Calculated properties

Task: estimate the r2SCAN result for the (100) surface plane of Zn4CdSSe4 [I-4m2] (8.0 Å film).
Answer: surface energy 0.41 J/m2

Q: What does MACE-MPA-0 (machine-learned potential) give for CoFeMn3Ge3 [P6322]?
A: The formation energy is -0.14 eV/atom.

Q: What does PBEsol give for Ni2Pd4Ge3 [Amm2]?
A: The density of states within about 0.4 eV of the Fermi level is 0.406 states/eV per atom and the energy of mixing from Pd2Ge and Ni2Ge in the P-62m structure is 76.88 meV/atom.

Q: What does LDA give for a nanosheet of CuNiS4 [C2/c] (1 layer) (remark: doubtful: it includes the strain energy of another functional's geometry)?
A: The formation energy is -0.21 eV/atom.

Q: What does HSE06 give for an Er-for-Y substitution (Er_{Y}) in BiY2O2 [I4/mmm] (1 in 10)?
A: The density of states within about 0.4 eV of the Fermi level is 0.106 states/eV per atom, the spin polarisation near the Fermi level is -0.05 %, the net spin moment of the cell is 3.002 μB and the largest spin moment on one atom is 2.970 μB.

Task: estimate the r2SCAN result for Mg2C3 [Pnnm].
Answer: calculated band gap 1.99 eV

Task: estimate the vdW-DF-cx result for a P-for-Se substitution (P_{Se}) in Pt3Cs2Se4 [Fmmm] (1 in 16).
Answer: net spin moment of the cell 0.999 μB and largest spin moment on one atom 0.131 μB

Task: estimate the r2SCAN+D3(BJ)+SOC result for a nanosheet of BiInS [C2/m] (1 layer).
Answer: ionization potential 4.63 eV

Task: estimate the PBEsol result for Al3CuAu2Hf3 [P-62m].
Answer: calculated band gap 0.00 eV

Task: estimate the HSE06 result for the (100) surface plane of Zn5S3Se2 [Imm2] (7.7 Å film).
Answer: calculated smallest direct gap 3.368 eV

Task: estimate the optB88-vdW result for the (110) surface plane of Pd2HfSr [P4/mmm] (4.8 Å film).
Answer: work function 2.40 eV

Q: What does r2SCAN give for Ca3Cu7MgZn [R-3m]?
A: The lattice constant a is 5.291 Å, the lattice constant c is 50.22 Å, the density is 5.359 g/cm³, the mean distance to the nearest neighbour is 2.670 Å and the mean distance from Mg to its 12 nearest neighbours is 2.862 Å.

Q: What does BLYP give for Ru substituting for Mo in MoP [P-6m2] (1 in 27)?
A: The density of states within about 0.4 eV of the Fermi level is 0.407 states/eV per atom.

Q: What does MACE-MPA-0 (machine-learned potential) give for the (10-11) surface plane of SnNi [P6/mmm] (8.3 Å film)?
A: The surface energy is 1.10 J/m2.

Q: What does TASK give for a thin film exposing the (001) face of HfIn2O5 (about 11 Å thick (on the ordered crystal's own axes), with Ga for the outermost In)?
A: The calculated smallest direct gap is 3.917 eV.

Task: estimate the PBEsol result for the (11-20) surface plane of WZ AlAs (14.0 Å film).
Answer: ionization potential 5.37 eV
In the lab, AlAs (F-43m) shows an ionisation energy of 6 eV.

Q: What does HSE06 give for PtLuAs [P63/mmc]?
A: The density of states within about 0.4 eV of the Fermi level is 0.176 states/eV per atom.

Task: estimate the SevenNet-l3i5 (machine-learned potential) result for the (110) surface of CoPtNi2 [P4mm] (5.5 Å film).
Answer: surface energy 2.04 J/m2

Task: estimate the PBEsol result for the neutral Ti vacancy (V_{Ti}) (site 4 of 4) in Ti9HfGe6 [P312] (32-atom cell, from the pure elements).
Answer: formation energy 2.49 eV

Q: What does r2SCAN give for the (100) surface plane of Fe2B [I4/mcm] (10.0 Å film)?
A: The density of states within about 0.2 eV of the Fermi level is 0.450 states/eV per atom, the spin polarisation near the Fermi level is -49.70 % and the largest spin moment on one atom is 2.880 μB.

Q: What does PBEsol give for PbSn4Ge3Se2Te6 [Pm]?
A: The calculated band gap is 0.19 eV.

Q: What does SOGGA give for a Bi-for-Se substitution (Bi_{Se}) (next to 2 Ta and 1 W) in WTaS3Se [P1] (1 in 4)?
A: The density of states within about 0.4 eV of the Fermi level is 0.387 states/eV per atom.

Task: estimate the PBEsol result for Rb2TeAt6 [I4/m].
Answer: elastic constant C33 22.58 GPa, elastic constant C44 3.00 GPa, Poisson's ratio (Hill average) 0.363, longitudinal speed of sound in a polycrystal 1.736 km/s, transverse speed of sound in a polycrystal 0.805 km/s and elastic Debye temperature 76.23 K

Q: What does HSEsol give for a Sb-for-Te substitution (Sb_{Te}) (site 1 of 3) in MoWSTe3 [Cm] (1 in 12)?
A: The calculated gap between filled and empty levels is 0.000 eV.

Q: What does LDA give for CaPtGe [P213]?
A: The density of states within about 0.4 eV of the Fermi level is 0.308 states/eV per atom.

Q: What does PBEsol give for Ni2CoFe4 [Fmm2]?
A: The magnetic moment is 1.80 μB/atom.

Task: estimate the BEEF-vdW result for V substituting for Si (site 5 of 5) in 15R-SiC [R3m] (1 in 35) (remark: doubtful: it includes the strain energy of another functional's geometry).
Answer: substitution energy 2.36 eV

Q: What does r2SCAN+D3(BJ) give for a neutral Mg interstitial in Mg14InSn [P4/mmm] (32-atom cell, from the pure elements)?
A: The formation energy is 2.19 eV.

Q: What does r2SCAN+rVV10 give for the (11-20) surface plane of RhCoLa2O6 [R-3] (11.2 Å film)?
A: The ionization potential is 5.13 eV.

Task: estimate the r2SCAN result for the (110) surface of SrLaAuGe [F-43m] (10.6 Å film) (remark: doubtful: the gap is so narrow that the bands may be crossed or inverted).
Answer: calculated smallest direct gap 0.402 eV

Task: estimate the PBEsol result for an As-for-Ag substitution (As_{Ag}) in AlAgS2 [P3m1] (1 in 9) (remark: doubtful: the moment doesn't fit the electron count, so bands are partly filled on this k-mesh).
Answer: net spin moment of the cell 1.85 μB and largest spin moment on one atom 0.376 μB

Q: What does r2SCAN give for the (101) surface of UNiSb2 [P4/nmm] (7.7 Å film)?
A: The calculated band gap is 0.00 eV.